Relaxed structures from a DFT study of W on Ge's site at the 90° Shockley partial in Ge (Fd-3m)

They can include metastable forms and reference structures, such as a clean host or a free molecule. Learned potentials proposed many of the starting structures, and made any amorphous part.

The defect in the dipole's cell (Ge575W, charge -1, net moment 1 μB), relaxed in r2SCAN:
576
Lattice="19.6782 -19.7375 0.0104 21.9969 19.7375 -0.0297 0 0 16.0607" pbc="T T T"
Ge 20.494 -16.858 0.011
Ge 22.776 -16.018 0.012
Ge 15.714 -13.588 0.006
Ge 22.692 -13.559 0.009
Ge 18.036 -12.75 0.01
Ge 24.972 -12.69 0.008
Ge 11.004 -10.309 0.014
Ge 18.019 -10.28 0.009
Ge 24.953 -10.246 0.006
Ge 20.344 -9.454 0.008
Ge 20.386 -6.991 0.01
Ge 27.286 -6.984 -0.001
Ge 15.738 -6.166 0.004
Ge 22.713 -6.16 0.007
Ge 29.593 -6.189 0.02
Ge 8.615 -6.145 0.008
Ge 15.845 -3.695 0.006
Ge 22.833 -3.701 0.009
Ge 29.648 -3.746 0.038
Ge 3.827 -2.877 0.017
Ge 18.221 -2.886 0.007
Ge 25.165 -2.865 0.001
Ge 31.934 -2.931 0.044
Ge 18.537 -0.434 0.014
Ge 25.465 -0.415 -0.005
Ge 1.121 0.413 0.024
Ge 20.874 0.412 0
Ge 28.156 2.833 0.01
Ge 35.466 2.778 -0.02
Ge 7.669 2.917 -0.004
Ge 21.157 2.866 0.008
Ge 14.358 3.013 0.019
Ge 30.574 3.557 0.019
Ge 23.502 3.699 0.01
Ge 37.776 3.679 -0.017
Ge 16.663 3.755 0.006
Ge 30.641 6.068 0.009
Ge 16.724 6.19 0.005
Ge 23.612 6.161 0.004
Ge 32.987 6.919 -0.014
Ge 19.029 6.999 0
Ge 25.952 6.976 0.009
Ge 19.05 9.447 -0.004
Ge 25.983 9.445 -0.001
Ge 14.463 10.241 0.015
Ge 21.353 10.279 -0.009
Ge 28.317 10.26 0.006
Ge 14.441 12.671 0.038
Ge 21.316 12.736 -0.016
Ge 28.292 12.738 -0.007
Ge 23.619 13.565 -0.015
Ge 23.521 16.025 -0.021
Ge 3.488 -0.413 0.08
Ge 7.947 0.448 0.073
Ge 13.928 0.635 0.279
Ge 32.52 -0.564 0.679
Ge 11.607 0.645 1.308
Ge 34.81 -0.631 1.757
Ge 11.041 2.997 1.843
Ge 12.203 -6.088 1.943
Ge 12.24 -3.582 1.877
Ge 39.333 0.41 1.947
Ge 8.715 7.07 1.938
Ge 17.021 -16.862 2.005
Ge 19.32 -16.022 2.016
Ge 19.225 -13.564 2.014
Ge 26.123 -13.525 1.999
Ge 14.494 -12.806 2.015
Ge 21.53 -12.735 2.014
Ge 14.501 -10.308 2.009
Ge 21.504 -10.277 2.013
Ge 28.381 -10.244 1.982
Ge 16.841 -9.47 2.019
Ge 30.696 -9.493 2.001
Ge 9.839 -9.441 2.023
Ge 23.808 -9.438 2.015
Ge 30.696 -7.074 2.008
Ge 16.883 -6.989 2.023
Ge 23.844 -6.985 2.015
Ge 9.847 -6.93 2.011
Ge 19.23 -6.174 2.02
Ge 26.154 -6.163 2.007
Ge 5.035 -3.687 2.029
Ge 19.345 -3.707 2.026
Ge 26.255 -3.709 2.012
Ge 35.247 -3.018 1.991
Ge 21.696 -2.876 2.016
Ge 28.563 -2.895 2.041
Ge 7.357 -2.826 2.042
Ge 14.688 -2.822 1.991
Ge 21.954 -0.418 2.023
Ge 28.78 -0.426 2.005
Ge 17.502 0.412 2.045
Ge 24.31 0.417 1.995
Ge 4.258 2.887 2.013
Ge 17.723 2.868 2.017
Ge 24.642 2.868 2.021
Ge 34.145 3.512 1.988
Ge 20.043 3.698 2.017
Ge 27.027 3.668 2.031
Ge 6.503 3.769 1.98
Ge 13.271 3.893 1.999
Ge 34.149 6.037 1.99
Ge 27.118 6.142 2.018
Ge 20.149 6.155 2.008
Ge 13.299 6.298 2.009
Ge 29.486 6.914 2.034
Ge 15.612 7.021 2.012
Ge 22.468 6.991 2.009
Ge 15.617 9.448 2.015
Ge 29.508 9.422 2.011
Ge 22.502 9.453 2.002
Ge 17.908 10.273 2.002
Ge 24.822 10.282 2.003
Ge 17.869 12.716 1.992
Ge 24.796 12.748 1.997
Ge 20.154 13.553 1.991
Ge 27.117 13.581 1.999
Ge 20.051 16.005 1.976
Ge 22.327 16.848 1.982
Ge 21.992 19.308 1.983
Ge 32.974 -6.254 2.063
Ge 32.968 -3.817 2.084
Ge 15.184 -0.39 2.089
Ge 4.663 0.435 2.086
Ge 31.678 2.752 2.099
Ge 7.078 -0.356 2.197
Ge 31.087 0.332 2.425
Ge 11.745 -0.36 3.614
Ge 35.807 0.358 3.816
Ge 11.137 -2.768 3.912
Ge 38.2 -0.437 3.93
Ge 9.883 3.853 3.863
Ge 9.871 6.276 3.922
Ge 20.498 -16.852 4.024
Ge 22.78 -16.013 4.029
Ge 15.724 -13.587 4.017
Ge 22.685 -13.561 4.023
Ge 18.044 -12.754 4.022
Ge 24.973 -12.729 4.017
Ge 11.007 -10.308 4.026
Ge 18.024 -10.287 4.022
Ge 24.941 -10.284 4.017
Ge 20.346 -9.462 4.021
Ge 27.234 -9.465 3.999
Ge 13.337 -9.434 4.008
Ge 20.386 -7 4.023
Ge 27.242 -7.037 4.012
Ge 13.357 -6.928 3.987
Ge 29.551 -6.301 4.009
Ge 22.706 -6.166 4.022
Ge 8.686 -6.056 4.03
Ge 15.721 -6.136 4.029
Ge 29.578 -3.895 4.021
Ge 36.346 -3.786 4.022
Ge 15.8 -3.654 4.039
Ge 22.817 -3.709 4.023
Ge 8.672 -3.533 4.023
Ge 3.8 -2.884 4.024
Ge 18.198 -2.871 4.037
Ge 25.139 -2.883 4.019
Ge 3.461 -0.422 4.03
Ge 25.358 -0.424 4.022
Ge 1.127 0.422 3.999
Ge 27.675 0.377 4.004
Ge 35.48 2.823 3.966
Ge 14.294 2.902 3.985
Ge 21.16 2.868 4.029
Ge 7.616 3.016 4.015
Ge 16.61 3.694 4.019
Ge 23.504 3.703 4.026
Ge 37.801 3.681 3.982
Ge 16.705 6.144 4.013
Ge 23.618 6.17 4.017
Ge 32.995 6.919 4.007
Ge 19.012 6.973 4.013
Ge 25.96 6.993 4.018
Ge 12.16 7.067 4.014
Ge 19.042 9.425 4.004
Ge 12.157 9.485 4.018
Ge 25.999 9.469 4.011
Ge 14.469 10.243 4.02
Ge 21.343 10.267 4.009
Ge 28.341 10.296 4.01
Ge 14.453 12.669 4.035
Ge 21.31 12.724 3.998
Ge 28.339 12.794 4.002
Ge 16.729 13.512 4.011
Ge 23.61 13.556 4
Ge 23.505 16.013 3.989
Ge 18.908 16.845 3.985
Ge 31.811 -3.004 4.128
Ge 18.5 -0.416 4.102
Ge 14.042 0.44 4.071
Ge 20.865 0.413 4.062
Ge 28.157 2.814 4.06
Ge 30.6 3.57 4.141
Ge 30.64 6.077 4.077
Ge 8.043 0.627 4.302
Ge 31.234 -0.664 4.708
Ge 10.355 0.637 5.343
Ge 28.94 -0.641 5.812
Ge 34.939 -0.453 5.924
Ge 39.354 0.41 5.945
Ge 10.917 2.979 5.872
Ge 17.009 -16.865 6.029
Ge 19.312 -16.031 6.035
Ge 19.22 -13.57 6.034
Ge 26.118 -13.512 6.04
Ge 14.552 -12.746 6.026
Ge 21.525 -12.745 6.034
Ge 14.53 -10.267 6.014
Ge 21.495 -10.287 6.033
Ge 28.386 -10.26 6.002
Ge 16.864 -9.451 6.028
Ge 23.799 -9.458 6.025
Ge 30.687 -9.465 6.033
Ge 9.84 -9.444 6.035
Ge 16.9 -6.981 6.026
Ge 23.826 -7.009 6.031
Ge 30.687 -7.044 6.037
Ge 9.848 -6.938 6.034
Ge 19.243 -6.17 6.031
Ge 26.132 -6.203 6.022
Ge 12.198 -6.094 6.011
Ge 26.197 -3.765 6.031
Ge 5.013 -3.705 6.024
Ge 19.358 -3.709 6.034
Ge 12.229 -3.59 5.988
Ge 28.501 -3.023 6.013
Ge 21.707 -2.876 6.036
Ge 35.185 -2.928 6.001
Ge 7.317 -2.821 6.019
Ge 24.328 0.422 6.05
Ge 4.258 2.898 6.028
Ge 17.707 2.864 6.036
Ge 24.634 2.876 6.039
Ge 13.229 3.737 6.001
Ge 20.036 3.691 6.033
Ge 27.004 3.688 6.041
Ge 34.315 3.66 6.019
Ge 6.511 3.79 6.043
Ge 34.229 6.137 6.011
Ge 13.265 6.183 6.007
Ge 20.144 6.153 6.025
Ge 27.107 6.159 6.032
Ge 8.729 7.045 5.957
Ge 15.579 6.968 6.015
Ge 22.466 6.984 6.025
Ge 29.462 6.968 6.046
Ge 15.605 9.403 6.013
Ge 22.499 9.447 6.017
Ge 29.497 9.456 6.026
Ge 17.903 10.235 6.011
Ge 24.818 10.273 6.018
Ge 17.881 12.676 6.001
Ge 24.787 12.739 6.009
Ge 20.156 13.551 6.003
Ge 27.106 13.567 6.006
Ge 20.071 16.01 5.992
Ge 22.347 16.852 6
Ge 22.037 19.319 5.984
Ge 32.992 -6.284 6.053
Ge 32.971 -3.863 6.075
Ge 14.645 -2.82 6.074
Ge 6.792 -0.384 6.13
Ge 21.995 -0.423 6.056
Ge 4.483 0.43 6.069
Ge 17.334 0.42 6.115
Ge 31.991 2.798 6.122
Ge 14.904 -0.352 6.213
Ge 32.662 0.387 6.338
Ge 10.225 -0.392 7.623
Ge 10.855 -2.804 7.917
Ge 27.959 0.351 7.918
Ge 36.03 0.367 7.939
Ge 9.884 3.839 7.914
Ge 20.49 -16.858 8.048
Ge 22.774 -16.021 8.046
Ge 15.73 -13.571 8.043
Ge 22.689 -13.562 8.043
Ge 18.049 -12.742 8.045
Ge 24.969 -12.695 8.04
Ge 11.011 -10.297 8.045
Ge 18.025 -10.273 8.042
Ge 24.949 -10.252 8.037
Ge 13.349 -9.457 8.025
Ge 20.348 -9.452 8.042
Ge 27.251 -9.434 8.011
Ge 13.386 -6.968 8.003
Ge 20.387 -6.988 8.045
Ge 27.278 -6.994 8.029
Ge 15.743 -6.162 8.037
Ge 22.713 -6.161 8.042
Ge 29.587 -6.201 8.046
Ge 8.615 -6.142 8.038
Ge 36.35 -3.806 7.975
Ge 8.53 -3.666 8.027
Ge 15.85 -3.692 8.04
Ge 22.827 -3.699 8.049
Ge 18.227 -2.882 8.045
Ge 25.161 -2.874 8.043
Ge 25.538 -0.428 7.996
Ge 38.337 -0.44 7.985
Ge 28.209 2.821 8.007
Ge 35.517 2.811 8.032
Ge 7.666 2.917 8.027
Ge 21.158 2.865 8.045
Ge 14.355 3.013 8.05
Ge 23.502 3.698 8.048
Ge 37.819 3.698 8.026
Ge 16.659 3.756 8.037
Ge 30.649 6.096 8.032
Ge 16.722 6.191 8.032
Ge 23.61 6.161 8.037
Ge 9.862 6.261 7.967
Ge 33.001 6.934 8.018
Ge 12.16 7.035 8.01
Ge 19.026 7 8.031
Ge 25.95 6.976 8.04
Ge 19.05 9.446 8.027
Ge 25.981 9.447 8.03
Ge 12.159 9.457 8.016
Ge 14.476 10.207 8.02
Ge 21.351 10.281 8.023
Ge 28.312 10.272 8.032
Ge 14.467 12.624 8.022
Ge 21.315 12.738 8.017
Ge 28.289 12.747 8.02
Ge 16.736 13.494 7.995
Ge 23.618 13.568 8.018
Ge 23.52 16.028 8.016
Ge 18.913 16.83 7.995
Ge 29.629 -3.758 8.051
Ge 31.946 -3.025 8.117
Ge 3.826 -2.876 8.05
Ge 3.48 -0.414 8.119
Ge 18.55 -0.431 8.06
Ge 1.107 0.412 8.074
Ge 7.943 0.448 8.103
Ge 20.895 0.41 8.058
Ge 30.622 3.593 8.057
Ge 13.925 0.635 8.311
Ge 32.524 -0.675 8.553
Ge 11.603 0.645 9.338
Ge 34.761 -0.65 9.76
Ge 12.24 -3.579 9.907
Ge 11.039 2.997 9.874
Ge 26.121 -13.526 10.032
Ge 14.501 -12.801 10.05
Ge 21.53 -12.735 10.049
Ge 14.505 -10.303 10.042
Ge 21.507 -10.276 10.046
Ge 28.378 -10.249 10.016
Ge 30.687 -9.492 10.036
Ge 23.812 -9.435 10.047
Ge 30.69 -7.07 10.044
Ge 23.852 -6.982 10.049
Ge 9.848 -6.926 10.041
Ge 26.163 -6.158 10.041
Ge 12.204 -6.085 9.974
Ge 33.046 -4 10.037
Ge 35.255 -3.037 9.998
Ge 14.687 -2.82 10.023
Ge 24.432 0.403 10.047
Ge 39.312 0.401 10.048
Ge 4.256 2.886 10.047
Ge 17.721 2.875 10.05
Ge 24.669 2.862 10.042
Ge 34.172 3.523 10.034
Ge 27.054 3.647 10.042
Ge 20.042 3.7 10.05
Ge 6.502 3.768 10.013
Ge 13.269 3.893 10.03
Ge 34.157 6.047 10.023
Ge 27.129 6.131 10.035
Ge 20.147 6.157 10.04
Ge 13.297 6.298 10.04
Ge 29.483 6.945 10.048
Ge 15.611 7.02 10.041
Ge 22.466 6.993 10.041
Ge 8.713 7.067 9.971
Ge 15.618 9.444 10.042
Ge 29.504 9.442 10.032
Ge 22.5 9.455 10.034
Ge 17.906 10.272 10.032
Ge 24.821 10.282 10.034
Ge 17.867 12.716 10.027
Ge 24.795 12.749 10.029
Ge 20.152 13.554 10.025
Ge 27.116 13.582 10.032
Ge 20.047 16.005 10.017
Ge 22.324 16.848 10.022
Ge 21.98 19.307 10.046
Ge 17.022 -16.868 10.061
Ge 19.32 -16.024 10.058
Ge 19.225 -13.565 10.052
Ge 16.845 -9.466 10.053
Ge 9.841 -9.436 10.053
Ge 16.888 -6.985 10.057
Ge 33.012 -6.389 10.058
Ge 19.237 -6.17 10.056
Ge 5.033 -3.687 10.063
Ge 19.355 -3.702 10.064
Ge 26.269 -3.704 10.053
Ge 21.711 -2.871 10.061
Ge 28.587 -2.9 10.07
Ge 7.356 -2.827 10.074
Ge 15.183 -0.389 10.12
Ge 22.032 -0.419 10.063
Ge 28.831 -0.442 10.069
Ge 4.662 0.434 10.121
Ge 17.498 0.418 10.078
Ge 31.71 2.786 10.132
Ge 7.078 -0.356 10.229
Ge 31.149 0.362 10.211
Ge 11.743 -0.36 11.643
Ge 11.135 -2.768 11.942
Ge 9.883 3.851 11.894
Ge 24.954 -10.268 12.05
Ge 13.336 -9.432 12.04
Ge 27.248 -9.441 12.033
Ge 27.271 -7.003 12.047
Ge 13.358 -6.927 12.017
Ge 31.977 -3.164 12.037
Ge 38.081 -0.451 12
Ge 35.598 0.271 11.978
Ge 1.133 0.422 12.044
Ge 35.435 2.767 12.032
Ge 14.293 2.904 12.015
Ge 7.617 3.015 12.047
Ge 23.518 3.698 12.046
Ge 37.763 3.652 12.024
Ge 16.701 6.155 12.05
Ge 23.623 6.165 12.042
Ge 9.871 6.274 11.953
Ge 32.995 6.926 12.038
Ge 19.01 6.977 12.045
Ge 25.967 6.984 12.039
Ge 12.159 7.066 12.045
Ge 19.038 9.429 12.037
Ge 12.155 9.484 12.05
Ge 26.002 9.462 12.035
Ge 21.34 10.268 12.041
Ge 28.342 10.295 12.041
Ge 21.305 12.725 12.033
Ge 28.339 12.792 12.034
Ge 16.72 13.516 12.042
Ge 23.607 13.553 12.033
Ge 23.5 16.011 12.026
Ge 18.891 16.847 12.022
Ge 20.503 -16.852 12.063
Ge 22.783 -16.008 12.064
Ge 15.707 -13.61 12.054
Ge 22.691 -13.554 12.056
Ge 18.031 -12.764 12.056
Ge 24.979 -12.717 12.05
Ge 11.009 -10.304 12.056
Ge 18.021 -10.293 12.055
Ge 20.347 -9.462 12.054
Ge 20.396 -6.997 12.056
Ge 22.721 -6.157 12.057
Ge 29.577 -6.234 12.052
Ge 8.685 -6.057 12.06
Ge 15.721 -6.134 12.061
Ge 29.639 -3.801 12.074
Ge 36.327 -3.779 12.062
Ge 15.801 -3.652 12.069
Ge 22.848 -3.698 12.062
Ge 8.672 -3.535 12.054
Ge 3.797 -2.887 12.059
Ge 18.198 -2.867 12.067
Ge 25.181 -2.861 12.067
Ge 3.464 -0.424 12.068
Ge 18.512 -0.414 12.124
Ge 25.519 -0.415 12.093
Ge 14.038 0.441 12.098
Ge 20.886 0.413 12.078
Ge 28.18 2.827 12.084
Ge 21.17 2.868 12.053
Ge 16.607 3.703 12.052
Ge 30.636 6.117 12.076
Ge 14.474 10.222 12.059
Ge 14.46 12.637 12.079
Ge 31.911 -0.763 12.247
Ge 27.903 0.365 12.183
Ge 30.574 3.634 12.151
Ge 8.048 0.626 12.332
Ge 10.358 0.637 13.375
Ge 10.919 2.979 13.903
Ge 14.515 -10.289 14.044
Ge 28.386 -10.26 14.032
Ge 12.197 -6.095 14.041
Ge 12.227 -3.591 14.018
Ge 35.175 -2.894 14.042
Ge 7.318 -2.823 14.049
Ge 39.318 0.394 13.972
Ge 34.201 3.585 14.049
Ge 13.231 3.738 14.031
Ge 34.189 6.083 14.041
Ge 13.267 6.183 14.037
Ge 8.729 7.045 13.988
Ge 22.5 9.444 14.045
Ge 17.898 10.241 14.045
Ge 24.822 10.266 14.045
Ge 17.87 12.683 14.036
Ge 24.789 12.733 14.038
Ge 20.147 13.552 14.037
Ge 27.108 13.561 14.039
Ge 20.052 16.01 14.029
Ge 22.333 16.85 14.033
Ge 22.016 19.316 14.013
Ge 16.995 -16.877 14.061
Ge 19.301 -16.034 14.066
Ge 19.219 -13.571 14.065
Ge 26.12 -13.511 14.071
Ge 14.516 -12.778 14.056
Ge 21.527 -12.737 14.064
Ge 21.507 -10.274 14.063
Ge 16.852 -9.463 14.057
Ge 30.683 -9.463 14.062
Ge 9.838 -9.447 14.066
Ge 23.815 -9.432 14.056
Ge 16.895 -6.989 14.055
Ge 23.863 -6.974 14.062
Ge 30.682 -7.043 14.072
Ge 9.847 -6.941 14.064
Ge 32.986 -6.307 14.095
Ge 19.24 -6.174 14.059
Ge 26.178 -6.137 14.057
Ge 32.998 -3.899 14.117
Ge 5.015 -3.71 14.055
Ge 19.359 -3.711 14.06
Ge 26.311 -3.68 14.065
Ge 21.71 -2.874 14.062
Ge 14.642 -2.82 14.102
Ge 28.635 -2.841 14.081
Ge 34.432 -0.494 14.054
Ge 22.008 -0.421 14.07
Ge 29.301 -0.431 14.128
Ge 4.495 0.431 14.097
Ge 17.33 0.421 14.133
Ge 24.345 0.419 14.061
Ge 31.843 2.664 14.078
Ge 4.264 2.898 14.059
Ge 17.709 2.866 14.062
Ge 24.64 2.875 14.064
Ge 20.04 3.692 14.056
Ge 27.008 3.691 14.068
Ge 6.514 3.792 14.074
Ge 20.146 6.154 14.052
Ge 27.108 6.158 14.058
Ge 15.576 6.978 14.058
Ge 22.469 6.981 14.051
Ge 29.465 6.959 14.076
Ge 15.598 9.416 14.068
Ge 29.498 9.448 14.058
Ge 6.8 -0.385 14.159
Ge 14.902 -0.351 14.237
W 31.853 0.199 14.432
Ge 10.228 -0.392 15.654
Ge 10.856 -2.805 15.948
Ge 35.915 0.333 15.876
Ge 9.887 3.84 15.944
Ge 27.254 -9.426 16.04
Ge 13.382 -6.974 16.031
Ge 36.322 -3.802 16.015
Ge 38.256 -0.447 15.987
Ge 27.841 0.38 15.98
Ge 9.864 6.262 15.997
Ge 12.163 7.035 16.038
Ge 12.16 9.457 16.043
Ge 16.722 13.503 16.032
Ge 18.889 16.832 16.03
Ge 13.342 -9.465 16.053
Ge 8.531 -3.668 16.058
